trigonal TiV2MoN4 (P3m1), P3m1 order with 4% unlike pairs
functional: PBE
remark: doubtful: it includes the strain energy of another functional's geometry
formation energy per atom: -0.97 eV atom⁻¹

tetragonal Cr2NiP (I-4)
functional: PBE
formation energy per atom: -0.38 eV atom⁻¹

tetragonal niobium digermanide (I4/mmm)
functional: r2SCAN
formation energy per atom: -0.25 eV atom⁻¹
measured: NbGe2 (P6222): formation enthalpy = -20.8 kcal/mol (298 K)

orthorhombic CsSrVO4 (P2_12_12_1)
functional: PBE+U
formation energy per atom: -2.74 eV atom⁻¹